DFT results

NaKGeO<sub>3</sub> in Pna2<sub>1</sub> by r²SCAN => spontaneous polarization 40.1 μC/cm², upper bound on the polarization switching barrier 48.3 meV atom⁻¹, upper bound to the double-well depth of the polar distortion 48.3 meV atom⁻¹, upper limit on the intrinsic ferroelectric switching field E<sub>sw</sub> 24.3 MV/cm, energy of the nonpolar reference structure relative to the polar phase 48.3 meV atom⁻¹
rhodium oxyhydroxide in Pmn2<sub>1</sub>, at 300 K by r²SCAN => median free path of the heat carriers 150 nm, median group velocity of heat-carrying phonons 3.8 km s⁻¹, τ<sub>median</sub> of heat-conducting phonons 38 ps
SrZnSe<sub>2</sub>O<sub>8</sub> in R-3, at 300 K by r²SCAN => cubic-to-harmonic force ratio in percent at classical thermal displacements 15, percentage of the inverse lifetime of heat-carrying phonons due to four-phonon collisions 19, wave-like tunneling share of κ<sub>L</sub> in percent 33
Mg<sub>7</sub>Si<sub>8</sub>O<sub>24</sub> in C2/m, at 600 K by r²SCAN => phonon frequency below which 50% of the heat is carried 115 1/cm, phonon frequency below which 90% of the heat is carried 421 1/cm
Sb<sub>2</sub>Se in P-3m1 by r2SCAN+rVV10 => root mean square atomic displacement (Sb, ∥ c, 298 K) 0.139 Å, Sb RMS displacement ⊥ c at 298 K 0.113 Å, root mean square atomic displacement (Se, ∥ c, 298 K) 0.118 Å, Se RMS displacement ⊥ c at 298 K 0.121 Å
AuMgO<sub>2</sub> in Cmmm, hole transport by HSE06 + spin-orbit coupling => Seebeck coefficient at 900 K and a carrier concentration of 1e+18 cm⁻³ 154 μV/K, Seebeck coefficient at 900 K and a carrier concentration of 1e+19 cm⁻³ 169 μV/K, Seebeck coefficient at 900 K and a carrier concentration of 1e+20 cm⁻³ 155 μV/K
In<sub>2</sub>Ba<sub>4</sub>Te<sub>2</sub>Se<sub>5</sub> in P4/mbm by r2SCAN+rVV10 => single-axis rms displacement u<sub>rms</sub> (Ba, 0 K) 0.042 Å, single-axis rms displacement u<sub>rms</sub> (In, 0 K) 0.041 Å, single-axis rms displacement u<sub>rms</sub> (Te, 0 K) 0.043 Å, single-axis rms displacement u<sub>rms</sub> (Se, 0 K) 0.047 Å
Ag2MgSiTe4 in I-42m by r2SCAN+rVV10 and r2SCAN => Froehlich coupling parameter of the electron polaron 0.204, electron polaron binding energy 5.9 meV, polaron mass for electrons 0.16 m₀, hole Fröhlich coupling constant 0.374, hole polaron binding energy 11 meV, h⁺ polaron eff. mass 0.59 m₀
LaHfO2N in I212121 by r²SCAN => average LO phonon energy 68 meV
RuB in P-6m2 by r²SCAN => phonon cutoff energy 89 meV
La2(CN2)NCl in Cmmm by HSE06 => electronic contribution to the dielectric constant 4.50, real part of the refractive index 2.12, linear birefringence 0.101, sub-bandgap reflectance 0.129, electronic polarisability 16.4 Å³ per formula unit
NiAs-type nickel polonide by r²SCAN => plasma frequency ω<sub>p</sub> 6.3 eV, root mean square electron velocity on the Fermi surface 0.69 ×10⁶ m/s, spin-summed density of states at the Fermi energy 0.65 per eV per atom, λ<sub>ep</sub> 0.44, λ<sub>tr</sub> 0.46, energy below which phonons contribute 50% of the transport coupling constant λ<sub>tr</sub> 12 meV
BaCa2Y6O12 in P-6, holes by HSE06 + spin-orbit coupling (remark: The holes are so heavy that they may hop rather than move in bands, which the calculation assumes) => Seebeck coefficient at 900 K and a carrier concentration of 1e+18 cm⁻³ 845 μV/K, Seebeck coefficient at 900 K and a carrier concentration of 1e+19 cm⁻³ 647 μV/K, Seebeck coefficient at 900 K and a carrier concentration of 1e+20 cm⁻³ 449 μV/K, Seebeck coefficient at 900 K and a carrier concentration of 1e+21 cm⁻³ 250 μV/K
Y<sub>2</sub>BaSi<sub>3</sub>O<sub>10</sub> in P2<sub>1</sub>/m, at 600 K by r²SCAN => cubic-to-harmonic force ratio in percent at classical thermal displacements 19, percentage of the inverse lifetime of heat-carrying phonons due to four-phonon collisions 15, wave-like tunneling share of κ<sub>L</sub> in percent 32
potassium arsenite in Pbcm by r²SCAN => Raman shift of the strongest line 838 1/cm, area percentage of the strongest Raman peak 20, Raman efficiency dS/dΩ of the most intense line 95 ×10⁻⁹ per cm per sr, combined scattering efficiency of all Raman-active modes 480 ×10⁻⁹ per cm per sr, isotropic average of the electronic dielectric tensor 3.00
C6H3Li2N3O7 in P21, holes by HSE06 + spin-orbit coupling (remark: The holes are so heavy that they may hop rather than move in bands, which the calculation assumes) => maximum S²σ/τ at 300 K 6.3 ×10¹⁰ W/(m K² s), maximum S²σ/τ at 600 K 6.9 ×10¹⁰ W/(m K² s), maximum S²σ/τ at 900 K 6.3 ×10¹⁰ W/(m K² s)
C15b Be<sub>5</sub>Au by r²SCAN (remark: without LO-TO splitting) => ω<sub>max</sub>(Γ) 825 1/cm
AlInMnSe<sub>4</sub> in I-4, at 600 K by r2SCAN+rVV10 => lattice contribution to the thermal conductivity parallel to a 2.0 W m-1 K-1, lattice thermal conductivity along the b axis 2.0 W m-1 K-1, κ<sub>L</sub>,c 3.0 W m-1 K-1
GaInBaF<sub>6</sub> in P3m1 by r²SCAN => stiffness coefficient c<sub>11</sub> 87.7 GPa, stiffness coefficient c<sub>12</sub> 46.8 GPa, stiffness coefficient c<sub>13</sub> 29.2 GPa, stiffness coefficient c<sub>33</sub> 54.5 GPa, stiffness coefficient c<sub>44</sub> 19.6 GPa, stiffness coefficient c<sub>14</sub> -1.5 GPa
ScCaF<sub>5</sub> in C2/c by r²SCAN => static relative permittivity 7.9
CuZn2AlTe4 in I-42m by r2SCAN + spin-orbit coupling => intrinsic carrier concentration at 900 K 2.4e+15 cm⁻³
cubic inverse perovskite Ca<sub>3</sub>SiO by r²SCAN (remark: has imaginary modes; may be too low, without LO-TO splitting) => maximum phonon frequency 439 1/cm
LiCaAlF6 in P-31c by r²SCAN => static relative permittivity 6.2
ErNaS<sub>2</sub> in R-3m by r²SCAN => vibrational frequency with the highest IR intensity 189 1/cm, integrated intensity of the strongest infrared absorption band 1112 km/mol, sum of infrared (IR) band intensities 1456 km/mol, maximum polar-mode LO frequency ω<sub>LO</sub> 314 1/cm